the gas-phase reaction CoBr2 + H2 → CoHBr + HBr was studied in transition-state theory on r²SCAN-D4//PBE0-D3(BJ) (remark: not checked against measurements; the saddle lies below the separated products; oxidative addition wasn't searched), where its log10 k<sub>eff</sub> (s⁻¹) per molecule at 100 Pa co-reactant pressure and 200 °C equals -10.6, its log10 k<sub>eff</sub> (s⁻¹) per molecule at 100 Pa co-reactant pressure and 300 °C equals -7.2 and its log10 k<sub>eff</sub> (s⁻¹) per molecule at 100 Pa co-reactant pressure and 400 °C equals -5.0. An O atom (bonded to 1 In, 1 Ga and 2 Zn at 1.90 to 2.17 Å) in amorphous In-Ga-Zn oxide (In:Ga:Zn = 1:1:4) (defect-free, quenched sample 1) was studied in HSE06 on r²SCAN geometries (remark: such values missed their lab check; a learned potential made the glass), where its ¹⁷O QCC (C_Q) equals -2.13 MHz. Within DD-PBE0 on HSE06 geometries, the complex formed by interstitial hydrogen and a vacancy on the indium sublattice (H<sub>i</sub>–V<sub>In</sub>) in bixbyite In<sub>2</sub>O<sub>3</sub> (charge -1, spin 1/2, on the In site with 6 O at a mean 2.19 Å, about C1 symmetry, nucleus: In with 6 O at 2.06 to 2.29 Å, 2.29 Å from the atom with the most spin) (remark: this charge is never the stable one; the isotropic part lacks core polarization) is found to have an indium-115 isotropic HFC constant of -53.0 MHz and a ¹¹⁵In anisotropic HF coupling A<sub>aniso</sub> (A∥ = A<sub>iso</sub> + 2A_aniso) of -2.03 MHz. the gas-phase ligand exchange WCl6 + AlH3 → WHCl5 + AlH2Cl was studied in PBE0-D3(BJ)//ωB97X-D3(BJ) (remark: not checked against measurements), where its ΔH<sub>rxn</sub> at 298 K equals -78.8 kJ/mol.